r²SCAN predicts that Sr₂IrPdAl₄ (Amm2, No. 38) has a wavelength (dip in reflectance) of 440 nm and a reflectance (dip in reflectance) of 35 %.
r²SCAN predicts that MgZr₃Rh₄ (R-3m, No. 166) has a wavelength (dip in reflectance) of 550 nm and a reflectance (dip in reflectance) of 38 %.
r2SCAN+rVV10 gives AuIr₂Te₄ (Fd-3m, No. 227) a wavelength (dip in reflectance) of 550 nm and a reflectance (dip in reflectance) of 38 %.
r²SCAN predicts that Ta4SnB3 (P63/mmc) has a wavelength (dip in reflectance) of 620 nm and a reflectance (dip in reflectance) of 46 %.
r²SCAN gives LaZrCu (Cmcm, No. 63) a wavelength (dip in reflectance) of 620 nm and a reflectance (dip in reflectance) of 56 %.
r²SCAN gives Y₅AuZn₄ (P4/mmm, No. 123) a wavelength (dip in reflectance) of 400 nm and a reflectance (dip in reflectance) of 44 %.
r²SCAN gives Pd₃In₂S₂ (R-3m, No. 166) a wavelength (dip in reflectance) of 390 nm and a reflectance (dip in reflectance) of 33 %.
r²SCAN gives SrRhAs2 (Imm2) a wavelength (dip in reflectance) of 660 nm and a reflectance (dip in reflectance) of 39 %.
r2SCAN+rVV10 predicts that La₃PS₂ (Immm, No. 71) has a wavelength (dip in reflectance) of 640 nm and a reflectance (dip in reflectance) of 6 %.
r²SCAN gives Fe3Zn (Cmmm) a wavelength (dip in reflectance) of 420 nm and a reflectance (dip in reflectance) of 48 %.
r²SCAN predicts that La₂Rh₄P₃ (I-4m2, No. 119) has a wavelength (dip in reflectance) of 570 nm and a reflectance (dip in reflectance) of 43 %.
r²SCAN gives CaMgAg4In2 (R-3m) a wavelength (dip in reflectance) of 420 nm and a reflectance (dip in reflectance) of 61 %.
r²SCAN predicts that Ir2Zn5Ga (Immm) has a wavelength (dip in reflectance) of 440 nm and a reflectance (dip in reflectance) of 43 %.
r²SCAN predicts that CrSb₂F (I4/mmm, No. 139) has a wavelength (dip in reflectance) of 490 nm and a reflectance (dip in reflectance) of 53 %.
r²SCAN predicts that Sc3AsSe2 (Immm) has a wavelength (dip in reflectance) of 640 nm and a reflectance (dip in reflectance) of 15 %.
r²SCAN predicts that L12 ZrRh₃ (Pm-3m, No. 221) has a wavelength (dip in reflectance) of 540 nm and a reflectance (dip in reflectance) of 43 %.
r²SCAN gives SrMg3Ir2 (P6/mmm) a wavelength (dip in reflectance) of 740 nm and a reflectance (dip in reflectance) of 47 %.
r²SCAN gives Sc₄Cu₃Ag (P4/mmm, No. 123) a wavelength (dip in reflectance) of 480 nm and a reflectance (dip in reflectance) of 29 %.
r²SCAN predicts that RhIr (C2/m) has a wavelength (dip in reflectance) of 420 nm and a reflectance (dip in reflectance) of 69 %.
r²SCAN predicts that Ni₅Zn₆ (Immm, No. 71) has a wavelength (dip in reflectance) of 400 nm and a reflectance (dip in reflectance) of 34 %.
r²SCAN predicts that Hf₄CuAu (P4/mmm, No. 123) has a wavelength (dip in reflectance) of 650 nm and a reflectance (dip in reflectance) of 49 %.
r2SCAN+rVV10 predicts that Sn₄Bi (R-3m, No. 166) has a wavelength (dip in reflectance) of 630 nm and a reflectance (dip in reflectance) of 81 %.
r²SCAN predicts that LaCoRuSi₂ (I-4m2, No. 119) has a wavelength (dip in reflectance) of 540 nm and a reflectance (dip in reflectance) of 41 %.
r²SCAN predicts that Li₃Pd₂Ga₃ (R3m, No. 160) has a wavelength (dip in reflectance) of 410 nm and a reflectance (dip in reflectance) of 40 %.